{"formula": "AuIr₂Mg₃Y₃", "sg": "P6̄2m", "xc": "DFT-r2SCAN", "formation energy from the elements [eV atom⁻¹]": -0.71}
{"formula": "IrNSr₂", "sg": "I4̄2d", "xc": "r2SCAN+rVV10", "formation energy from the elements [eV atom⁻¹]": -0.58}
{"formula": "Ba₂Co₄Gd₂O₁₁", "sg": "P2/m", "xc": "r2SCAN+U", "formation energy from the elements [eV atom⁻¹]": -2.26}
{"formula": "Eu₂O₅PdRa", "sg": "P4/mbm", "xc": "DFT-r2SCAN", "formation energy from the elements [eV atom⁻¹]": -2.53}